Simulation summary

intermetallic BaPdBi [No. 62] was studied in r2SCAN, where its net spin moment equals 0.00 μ_B/atom.